Simulation summary

According to PBEsol, LaBiGa2O6 in Imm2 has a ΔE_f of -2.16 eV/atom.
At the r2SCAN level, TiNbNi2Zn2 in P-3m1 shows a ΔE_f of -0.29 eV/atom.
At the MACE-MPA-0 (machine-learned potential) level, Mo₂Si₆Ta in #21 shows a ΔE_f of -0.47 eV/atom.
At the LAK level, InSb₂Sn in #166 shows a ΔE_f of 0.06 eV/atom.
According to PBEsol, Br₆NaRh in #148 has a ΔE_f of -0.65 eV/atom.
At the r2SCAN level, Al₃Pt₂Y in #191 shows a ΔE_f of -1.10 eV/atom.
According to r2SCAN, MgTe₆Zn₅ in #156 has a ΔE_f of -0.63 eV/atom.
At the r2SCAN level, Co₆Pd₃Rh in #38 (remark: doubtful: it includes the strain energy of another functional's geometry) shows a ΔE_f of 0.02 eV/atom.
At the LDA level, In₂OSi in #166 shows a ΔE_f of -0.47 eV/atom.
According to SevenNet-0+D3(BJ) (machine-learned potential), BiLiRb₂ in #63 has a ΔE_f of -0.38 eV/atom.
According to SevenNet-l3i5 (machine-learned potential), In₃Ir₂Mg₃Pd in #189 has a ΔE_f of -0.36 eV/atom.
At the RPA@r2SCAN level, D022 MoNi₃ shows a ΔE_f of -0.03 eV/atom.
According to MS1, Ge₃S₂Se in #71 has a ΔE_f of -0.12 eV/atom.
At the SevenNet-l3i5 (machine-learned potential) level, MgZnGeS4 in I-4 shows a ΔE_f of -0.75 eV/atom.
At the PBEsol level, CsKSiTe₄Zn in #23 shows a ΔE_f of -0.58 eV/atom.
According to PBEsol, ordered Hg₀.₂Zn₀.₈S₀.₆Te₀.₄ in #44 has a ΔE_f of -0.50 eV/atom.
At the HSE06 level, YbPdAu4 in F-43m shows a ΔE_f of -0.44 eV/atom.
According to MACE-MPA-0 (machine-learned potential), CaAl₂O₄ (monocalcium aluminate) in #11 has a ΔE_f of -3.19 eV/atom. When CaAl2O4 (orthorhombic) is measured, the formation enthalpy is -2326 kJ/mol.
According to HSE06, ZrSi2C3 in Imm2 has a ΔE_f of -0.10 eV/atom.
According to mBEEF, InB3N4 in P-4m2 has a ΔE_f of -0.52 eV/atom.
According to LDA, SnGeSi6 in P3m1 has a ΔE_f of 0.09 eV/atom.
According to LDA, AlCoMn₂ in #99 (remark: doubtful: it includes the strain energy of another functional's geometry) has a ΔE_f of 0.10 eV/atom.
At the PET-OMAD-S (machine-learned potential) level, AgCu₂Ir in #25 shows a ΔE_f of 0.26 eV/atom.
According to PBEsol+D3, BaS₃Sn in #167 has a ΔE_f of -1.27 eV/atom.